First-principles data

RhSi (rhodium silicide) (space group Pnma, no. 62) by DFT (r2SCAN) → fraction of the positive contribution to thermal expansion canceled by modes with negative Grüneisen parameters at 300 K (r2SCAN) 0.00 %, mean linear thermal expansion coefficient at 300 K within the full quasi-harmonic approximation (r2SCAN) 9.2 ppm/°C, Young's modulus times the square of the r2SCAN mean linear thermal expansion coefficient at 300 K 20.6 J/(m³ K²)
barium gallium oxide (Ba6Ga2O) (space group P2_1/c, no. 14) by DFT (r2SCAN) → Λ50 at 300 K (phonon BTE, r2SCAN) 24.5 nm, four-phonon scattering fraction for heat-carrying modes at 300 K from the Boltzmann transport equation with r2SCAN 10.6 %
Y2O2(O2) (space group C2/m, no. 12) by Boltzmann equation in r2SCAN → fraction of the phonon thermal conductivity carried by interband tunneling at 300 K (r2SCAN BTE) 1.12 %, lattice thermal conductivity anisotropy ratio κ_max/κ_min at 300 K (BTE, r2SCAN) 1.21, 300 K lattice thermal conductivity (LTC) in the lowest-κ direction from r2SCAN Boltzmann transport calculations 15.47 W/mK, average phonon linewidth-to-frequency ratio at 300 K from the Boltzmann transport equation with r2SCAN 1.23 %, isotropic average of the lattice thermal conductivity at 300 K at the r2SCAN level 17.48 W/mK
barium tungsten oxide (Ba3W2O9) (space group C2/c, no. 15), gap: HSE06, wavelength: 589, thickness: 500 by DFT (r2SCAN) → calculated Kane energy EP of the lowest direct interband transition 0.23 eV
iron boride (Fe5B2) (space group Cmmm, no. 65), (1 3 1)-oriented surface by DFT (r2SCAN) → work function Φ 4.38 eV
thallium mercury telluride (Tl5Hg2Te5) (space group C2/m, no. 12), (4 0 -1)-oriented surface by r2SCAN+rVV10 → surface energy γ 0.35 J/m^2
CaIn2O4 (calcium indate) (space group Fd-3m, no. 227) by r2SCAN+U → V/N 14.3 Å^3/atom
TaAs (tantalum arsenide) (space group I4_1md, no. 109) by DFT (r2SCAN) → daylight transmittance at a film thickness of 200 nm 0.00 %, Q_LSP (−ε′/ε″) at 555 nm 0.00, spectral reflectance at 555 nm 47 %, polarised reflectance contrast ΔR at 555 nm 3 points
Ag2SnSeS2 (space group Cmc2_1, no. 36) by an optimally tuned hybrid with spin-orbit coupling → calculated bandgap energy 1.24 eV
KScSi2O6 (space group C2/c) by DFT (r2SCAN) → formation energy from the elements -3.15 eV/atom
K-Ba-Pt compound K2Ba2Pt (space group R-3m, no. 166) by a calculation of the electrons' pair interaction (RPA screening on LDA's bands, with Morel-Anderson retardation) → Coulomb pseudopotential μ* for a phonon energy of 25 meV 0.11
calcium zinc oxide (Ca4ZnO5) (space group C2/m, no. 12), (2 0 1)-oriented surface by DFT (r2SCAN) → surface energy γ 0.89 J/m^2
Zr2Nb2C3 (space group R-3m) by r2SCAN+rVV10 → crystallographic density Dx 7.12 g/cc, signed distance to the hull of all other phases (positive above) 16 meV per atom, cohesive energy (E_coh) 7.79 eV/atom, N(EF) 0.24 per eV per atom
SmBi2TiNbO9 (space group P2_1, no. 4) by HSEsol → static εr 59.7
Mg-Au-Hg compound Mg4AuHg (space group Pmc2_1, no. 26) by DFT (r2SCAN) → crystallographic density Dx 6.94 g/cc, signed distance to the hull of all other phases (positive above) 4 meV per atom, cohesive energy (E_coh) 2.16 eV/atom, N(EF) 0.27 per eV per atom
barium bismuth oxide (Ba3BiO) (space group Pm-3m, no. 221) by DFT (r2SCAN) → 300 K resistivity of 8-nm-wide square nanowires calculated with the r²SCAN functional 64.0 uOhm cm
orthorhombic LaGaO3 (space group Pnma) by a photodiode's simulation (drift-diffusion, with HSE06's gap and AMSET on r2SCAN's bands) → bandwidth × quantum efficiency 0.00 GHz, photodiode quantum efficiency (QE) at 266 nm 0.00 %
bismuth indium selenide (Bi3InSe6) (space group R3m, no. 160) by AMSET without the carriers' screening of phonons (r2SCAN's bands fitted to HSE06's, with spin-orbit coupling) → AMSET hole drift mobility at T = 600 K 60 cm² V⁻¹ s⁻¹, AMSET power factor S²σ at optimal hole doping at 600 K 2.2 μW/(cm K²), Seebeck coefficient calculated with AMSET at 600 K and a hole concentration of 10¹⁹ cm⁻³ 140 μV/K, peak p-type ZT at 600 K with an assumed lattice thermal conductivity 0.11, hole mobility μh at 600 K along the second-highest-mobility axis (AMSET) 65 cm² V⁻¹ s⁻¹, intrinsic hole–polar-phonon scattering rate at 600 K 112.8 per ps
Zr-Rh-Ga compound Zr4RhGa (space group P4/mcc, no. 124) by DFT (r2SCAN) → formation energy from the elements -0.54 eV/atom
ternary skutterudite Ge3Ir2Se3 (space group R-3) by DFT (r2SCAN) → formation energy from the elements -0.52 eV/atom
Fe-Co-Ga compound Fe3Co4Ga (space group P4/mmm, no. 123), (1 1 2)-oriented surface by DFT (r2SCAN) → work function Φ 4.82 eV
yttrium indium oxide (Y3InO6) (space group Ia-3, no. 206) by r2SCAN0 → formation energy from the elements -3.38 eV/atom
D019 Fe3Ga (space group P63/mmc) by DFT (r2SCAN) → net magnetic moment μ 1.84 Bohr magnetons per atom
Fe4(PO4)3 (space group Cc) by r2SCAN+U → shear modulus of elasticity 45 GPa, Young's modulus 121 GPa
antifluorite Rb2O (space group Fm-3m) by DFT (r2SCAN) → crystallographic density Dx 4.04 g/cc, signed distance to the hull of all other phases (positive above) -129 meV per atom, cohesive energy (E_coh) 2.50 eV/atom; vs lab value: density 4 g/cm³ (cubic, 298 K), cohesive energy 2.58 eV per atom (heats of formation)
Mn-Fe compound Mn3Fe (space group Pmmm, no. 47) by r2SCAN, with independent particles → extinction coefficient k of the film at 193 nm 1.83, film n at 193 nm 1.30, layer thickness d (OD = 3, λ = 193 nm) 60 nm
Y2MoO6 (space group C2/c) by r2SCAN+U → B0 127 GPa
MnCrO4 (manganese chromate) (space group Cmcm, no. 63) by HSE06 with independent particles → electronic contribution to the relative permittivity from HSE06 bands at the independent-particle level 5.52, α at 193 nm based on the HSE06 electronic structure 63.18 per μm
strontium gadolinium copper oxide (Sr2GdCu3O7) (space group Pmmm, no. 47) by r2SCAN+U → formation energy from the elements -2.08 eV/atom
3R-NbSe2 (space group R3m) by DFT (r2SCAN) → optical transmission window width above the lowest-energy plasmon 0.39 eV, width of the spectral range with hyperbolic behavior 0.00 eV, chroma C* 10, L* 65, a* 1, b* -10
copper zinc tungsten oxide (CuZnW2O8) (space group P1, no. 1) by r2SCAN+U → B0 126 GPa
yttrium indium sulfide (Y3InS6) (space group Pnnm, no. 58) by DFT (r2SCAN) → B0 85 GPa